Simulation summary

Q: What does SevenNet-l3i5 (machine-learned potential) give for ScGe₃ [Cmcm]?
A: The bulk modulus is 81 GPa.

Q: What does PBEsol give for Cs₂MnCl₆ [Fm3̄m]?
A: The maximum local spin moment is 2.783 μB.

Q: What does HSE06+D3(BJ) give for a neutral O interstitial in InGaSeTe [P3m1] (36-atom cell, from the pure elements) (remark: doubtful: it includes the strain energy of another functional's geometry)?
A: The E_f is -1.91 eV.

Task: estimate the r2SCAN result for Ni8Zr7Ti [I4/mmm].
Answer: D_calc 7.462 g/cm^3, mean NN distance 2.674 angstrom, unit-cell parameter a 6.401 angstrom, unit cell dimension c 12.56 angstrom, avg. distance from Ti to its 8 NNs 2.977 angstrom and avg. distance from Zr to its 8 NNs 2.733 angstrom

Task: estimate the HSE06 result for La₂Y₂Hf₃ [Amm2].
Answer: average volume per atom 29.3 Å3/atom

Q: What does rVV10 give for a neutral Bi-on-In antisite (site 3 of 3) in BiIn3Sb2Te9 [P1] (30-atom cell)?
A: The D(E) averaged from about 0.4 eV below to about 0.4 eV above E_F is 0.307 states/eV per atom.

Task: estimate the HSE06 result for ZrB₁₂ (zirconium dodecaboride) [Fm3̄m] (remark: doubtful: it includes the strain energy of another functional's geometry).
Answer: ΔH_f -0.22 eV/atom

Task: estimate the MACE-MPA-0+D3(BJ) (machine-learned potential) result for InAl₄PSb₄ [I4̄] (remark: without LO-TO splitting).
Answer: highest optical phonon frequency at Γ 377 cm⁻¹

Q: What does r2SCAN give for SrLaSi₄(100) surface [I4̄m2] (thickness t = 4.4 Å)?
A: The D(E) averaged from about 0.2 eV below to about 0.2 eV above E_F is 0.604 states/eV per atom.

Q: What does r2SCAN give for Ce substituting for Zr in ZrTiSe4 [P2/m] (1 in 4) (remark: doubtful: it includes the strain energy of another functional's geometry)?
A: The energy of substitution is -0.19 eV.

Task: estimate the PET-OMAD-S (machine-learned potential) result for YZr4N4 [I4/m].
Answer: ΔH_f -1.79 eV/atom

Q: What does r2SCAN give for Au4Li3 [Immm]?
A: The Debye temperature (elastic) is 200.2 K.

Q: What does r2SCAN give for a neutral zinc vacancy (next to 10 Zn) in ZrPdZn₁₁ [P1̄] (supercell size: 26 atoms)?
A: The D(E) averaged from about 0.4 eV below to about 0.4 eV above E_F is 0.344 states/eV per atom.

Task: estimate the r²SCAN+D3(BJ)-ATM result for a neutral gallium vacancy in CaRh₃Ga₂ [P6/mmm] (36-atom simulation cell, with respect to the elemental phases).
Answer: E_f 3.12 eV

Task: estimate the r²SCAN+rVV10 result for Ni substituting for Pd in PdCuAl2 [Fm-3m] (1 in 8).
Answer: energy of substitution 0.46 eV

Q: What does v2-sregTM give for tin substituting for indium in AgZnIn [P3m1] (substituted fraction x = 1/9)?
A: The D(E) averaged from about 0.4 eV below to about 0.4 eV above E_F is 0.333 states/eV per atom.